an adlayer of Al(CH3) on Mo(111), 1.2 nm² cell by rev-vdW-DF2 => eΦ at an adsorbate coverage of 5.8 per nm² 3.98 eV, mean net charge per adsorbate from Bader analysis, coverage 5.8 per nm² 0.39 e, eΦ at an adsorbate coverage of 6.7 per nm² 4.23 eV, mean net charge per adsorbate from Bader analysis, coverage 6.7 per nm² 0.35 e, eΦ at an adsorbate coverage of 8.3 per nm² 4.20 eV, eΦ at an adsorbate coverage of 10.0 per nm² 4.14 eV